First-principles data

When SrPtNpO6 (P-31c) is calculated with DFT (r2SCAN), the volume magnetization μ_0M is 0.086 T.

We ran r2SCAN+U on manganese metasilicate (C2/c) and found that its elastic modulus c46 is 1.0 GPa.